compound & system & functional & remark & result \\
\hline
[CdCl$_{3}$(H$_{2}$O)$_{3}$]⁻(aq) & S = 0 state in a distorted octahedral environment & B3LYP-D4/C-PCM with no outer waters & - & minimum cadmium-to-chlorine bond distance 2.555 Å; largest cadmium–chlorine bond distance 2.562 Å; shortest Cd–OH2 bond length 2.501 Å; largest Cd–O$_{w}$ bond distance 2.512 Å \\
aqueous [TiOF(OH)3]²⁻ & distorted square pyramidal, singlet & B3LYP-D4/C-PCM with no outer waters & - & largest harmonic wavenumber 3815 cm-1 \\
reaction Ru(C6H6)(chd)* + O* → Ru(cyclo[CH2CHCHCHCHCH])(C6H6)* + OH* on Ru(10-15) & chd: 1,3-cyclohexadiene & rev-vdW-DF2 & this method puts whole depositions too far uphill & reaction energy for separately adsorbed reactants and products -1.68 eV \\
Cu2O(100) with 5.6 bridging OH per nm² (a model of copper's native oxide), carrying the product of RuCp2 → C10H9Ru* + H* (by C-H scission, and then H2O leaves to the gas, taking the surface's OH with it) & reaction Ru(C5H5)(C5H4)* + H2 → RuH(C5H4)* + CpH, supercell area of 1.43 nm² & HSE06-D3(BJ)//r²SCAN+rVV10 & not checked against measurements; the precursor's own reaction is doubtful & activation barrier from the adsorbed state 1.71 eV; transition-state energy relative to the separated reactants 1.58 eV; reaction energy to the adsorbed products, relative to the separated reactants 1.31 eV \\
rutile germanium dioxide & Ni on the Ge site ($\mathrm{Ni_{Ge}}$), minimum-energy configuration at every charge state & r2SCAN & the supercell may bias an open shell's anisotropy; not checked against measurements & formation energy shift per percent of tensile biaxial (001) strain, q = -2, at E$_{F}$ = E$_{V}$ -119 meV/%; formation energy strain slope, uniaxial tension ∥ [100], q = -2, E$_{F}$ − E$_{VBM}$ = 0 -31 meV/% \\
a-InGaZnO (In:Ga:Zn = 1:3:2) & O atom (neighbours Ga at 1.82 Å (which has 4 O), Ga at 1.87 Å (5 O), Zn at 2.01 Å (5 O); 3.31 Å from the defect) at an O vacancy (charge +2; the missing O was bonded to 1 In, 1 Ga and 1 Zn; nearest metals In at 2.4 Å, Zn at 2.4 Å, Ga at 3.2 Å, Ga at 3.3 Å and In at 3.4 Å) & HSE06 ΔSCF on r²SCAN geometries & not checked against measurements; a learned potential made the glass; includes a lasting rearrangement of the glass; without the cell's charged background, about 0.2 eV higher per unit of positive charge & O 1s BE shift vs. mean O BE of the defect-free film -0.53 eV \\
amorphous SiO2 with 4.1 OH per nm² & reaction [C2H3O2]* + Mo(NtBu)2(NMe2)2 → NMe2* + [C2H3O2]Mo(NtBu)2(NMe2) (Mo(NtBu)2(NMe2)2 = bis(tert-butylimido)bis(dimethylamido)molybdenum) at a full inhibitor layer of acetic acid (bound by AcOH + OH* → C2H3O2* + H2O; 3.4 per nm²), less one molecule per cell,, 1.45 nm² cell, gas at 10 Pa & transition-state theory on optB88-vdW//r²SCAN+rVV10 & not checked against measurements; an unconfirmed saddle; one patch of a glass that a learned potential made; the slab has a lower form; with estimated vibrations & log k (base 10, k in s⁻¹) for the surface reaction from the adsorbed state at 250 °C 3.4 \\
Si_3≡Si• + Cl near the Al$_{2}$O$_{3}$/Si(001) interface & d = 0.9 Å into Si, interface 1: upper Si(001)/Al$_{2}$O$_{3}$ & HISS & one site in one model; shallow levels aren't counted; a lower structure may be missing; the passivant also bonds to other atoms & Fermi-level-independent charge state within the band gap of Si 0.00 e \\